First-principles data

substitutional Cl at the O site in a-InGaZnO with In:Ga:Zn = 4:1:1, at an O site originally bonded to Ga at 2.07 Å, In at 2.18 Å, In at 2.19 Å, In at 2.20 Å, Fermi level at the conduction band minimum, against ½Cl2 and ½O2
functional: HISS
remark: a learned potential made the glass; not checked against measurements; one site in one model
energy required to form the defect in charge state +1: 2.70 eV

La-doped m-ZrO2 (P21/c), 6.25 cat% La, with 1.56% compensating O vacancies, clamped to the polar phase's (001) plane at -2% biaxial strain, in its own lowest orientation, one quasi-random Zr30La2O63 cell
functional: r2SCAN+rVV10
remark: not checked against measurements
tr(ε^S)/3 (static, relative): 19.7
static permittivity normal to the film at fixed strain, with its long axis along the film's normal and its twofold axis in the film's plane: 17.3
tr(ε_∞)/3: 4.91
smallest principal component of the clamped static dielectric tensor: 17.0
intermediate principal static κ at fixed strain: 20.6
largest principal static ε_r at constant strain: 21.5

amorphous SiO2 with 4.1 OH/nm², reaction OH* + BuNH2 → C4H10N* + H2O (BuNH2 = butylamine), 1.45 nm² cell, gas at 10 Pa
functional: transition-state theory on HSE06-D3(BJ)//r2SCAN+rVV10
remark: r2SCAN+rVV10 missed its lab check on sticking probabilities; a lower path may exist; one patch of a glass that a learned potential made; the slab has a lower form
Arrhenius activation energy of the reaction from the adsorbed state at 250 °C: 1.74 eV
log10 k_fwd (k_fwd in s⁻¹, adsorbed reactant) at 250 °C: -4.3
log10 of the reverse rate constant in s⁻¹ at 250 °C: 8.5
log10 γ (γ = reaction probability per collision) at 250 °C: -10.1

2×1-reconstructed Si(100) slab with both atoms of every dimer singly Cl-terminated, F atom (in C2HF3O2; bonded to C; one of 3 alike) of reacted CF3COOH (inserted into a surface Si-Si bond), coverage 0.85 per nm²
functional: PBEsol ΔSCF on r2SCAN+rVV10 geometries
remark: not checked against measurements; other products may be lower
ΔBE(F 1s) vs. F bonded to C in CF3COOH(g): -1.47 eV

the gas-phase dissociation AlHCl2⁺ → AlCl2 + H⁺
functional: ωB97M-V//ωB97X-D3(BJ)
remark: not checked against measurements
fragmentation energy at 0 K: 5.93 eV

bare W(110), reaction PC4H11O3* → PC4H10O2* + HO* at a full inhibitor layer of butylphosphonic acid (bound by BuPO3H2 → PC4H10O3* + ½ H2; 5.4 per nm²), 1.48 nm² cell
functional: optB88-vdW//r2SCAN+rVV10
remark: r2SCAN+rVV10 missed its lab check on layers' densities and losses; other bonds change too; the initial surface has a lower form; the products may lie far above their lowest places
energy of reaction to the adsorbed products: -0.03 eV

Al3Lu in Pm-3m, no. 221, randomly distributed substitutional Lu on Al sites, 5.8 per 100 lattice sites, or 8% of the Al sites
functional: PBEsol
mass per unit volume: 6.36 g/cm^3
volume dilatation referred to a perfect lattice of as many sites (uncertain by no less than 0.5 percentage points): 4.8 %

β-trisilicon tetranitride in P6_3/m, no. 176, V_N-Mg_Si associate, charge +1, Cs symmetry, local vibrational mode: the highest of 2, mostly of atoms other than the defect's Mg
functional: HSE06 at r2SCAN's lattice
harm. freq.: 1207 cm⁻¹

a-In–Ga–Zn–O with cation ratio In:Ga:Zn = 5:1:6, O atom (neighbours In at 2.06 Å (which has 6 O), In at 2.07 Å (5 O), Zn at 2.25 Å (5 O), In at 2.27 Å (6 O)), defect-free, quenched sample 1, 1 eV broadening, energy scale calibrated to ZnO's measured peak
functional: LAK with a full core hole on r2SCAN geometries
remark: such values missed their lab check; a learned potential made the glass
rising-edge energy at 0.25 Mb in the O K-edge absorption spectrum: 531.82 eV
center of gravity of the O K-edge absorption from 528 to 548 eV: 538.22 eV
X-ray absorption peak energy E_p (O K edge, 1st of 3 peaks): 534.1 eV
energy position of oxygen K-edge XANES peak 2 of 3: 538.3 eV
energy of the 3rd of 3 peaks in the O K-edge XAS spectrum: 539.7 eV

the gas-phase ion-pair formation e⁻ + NbO2F → NbOF⁺ + O⁻ + e⁻
functional: CCSD(T)//ωB97X-D3(BJ)
remark: not checked against measurements; some of this molecule's thresholds have a large triples correction
0 K thermochemical limit for the reaction: 13.50 eV

third transition state in the aqueous cleavage of the Si-C bond of SiF3-CH3 (a cluster model of a low-k organosilicate) by HF2⁻, 6 further explicit waters, etchant at 1 mol/L, associative path; at this point: Si-C breaks and H transfer
functional: ωB97M-V/SMD//B3LYP-D4
Wiberg bond index (WBI) for the Si-C bond to the departing group: 0.40
intrinsic atomic orbital (IAO) charge on the Si center: 1.99 e
IAO charge on the leaving C: -0.96 e

Mo(OH)Cl4* → MoOCl4* + H* on the Mo/Si-terminated (110) surface of tetragonal MoSi2
functional: r2SCAN+rVV10//rev-vdW-DF2
remark: this method puts whole depositions too far uphill
reaction energy E_rxn, non-interacting separate adsorbates: 0.30 eV

bare, unpassivated NiSi(010) (space group No. 62, Pnma setting, b shortest), surface Ni atom (bonded to H and 4 Si, and to Ge of the adsorbate; 0.1 Å above the adsorbate-free surface's top heavy atom) beside reacted GeH4 (split into GeH3 (on Ni and Si) and H (on Si)), coverage 0.89 per nm²
functional: PBEsol ΔSCF on r2SCAN+rVV10 geometries
remark: its lab check passed, but had no case like this; the thin slab distorts; the surface is metastable, as it has a lower form; its calibration, in a metal, may not carry over; other products may be lower
Ni 2p3/2 binding energy (referenced to the Fermi level, calibrated to one measured line): 853.16 eV

two-atom system of uncharged Zn and Xe in free space, lowest electronic state found, the interaction energy over the bare nuclei's repulsion
functional: scalar-relativistic r2SCAN
remark: not checked against measurements
ratio of the interatomic potential to the unscreened nuclear Coulomb repulsion at 1.3 Å: 0.00284
ratio of the interatomic potential to the unscreened nuclear Coulomb repulsion at 1.4 Å: 0.00210
ratio of the interatomic potential to the unscreened nuclear Coulomb repulsion at 1.5 Å: 0.00157
ratio of the interatomic potential to the unscreened nuclear Coulomb repulsion at 1.6 Å: 0.00118
ratio of the interatomic potential to the unscreened nuclear Coulomb repulsion at 1.8 Å: 0.000677
ratio of the interatomic potential to the unscreened nuclear Coulomb repulsion at 2 Å: 0.000403

the reaction Al(CH3)2* + MoCl5* → Al(CH3)2Cl* + MoCl4* on Mo(321)
functional: RPBE//rev-vdW-DF2
remark: this method puts whole depositions too far uphill
reaction energy E_rxn, non-interacting separate adsorbates: -0.33 eV

clean monoclinic HfO2(001) surface, surface Hf atom (bonded to 5 O, and to O of the adsorbate; 0.9 Å below the adsorbate-free surface's top heavy atom; one of 2 alike) beside reacted EtOH (split into C2H5O (on Hf) and H (on O)), coverage 0.95 per nm²
functional: r2SCAN on r2SCAN+rVV10 geometries
remark: the surface is metastable, as it has a lower form; other products may be lower
ground-state Bader charge of Hf: 2.64 e
Hf Bader charge (core-hole state, incl. hole charge): 2.78 e
full span of initial-state Hf 4f7/2 XPS shifts within the set of like atoms (highest − lowest): 0.06 eV